DFT results

DFT (PBEsol) run on Ta2VC3 [Immm], (010) surface, 10.9 Å film finished: work function = 3.9 eV
DFT-LDA run on Ta2PdS3Se3 [Cm], two-dimensional crystal, 2 layers (remark: doubtful) finished: work function = 5.7 eV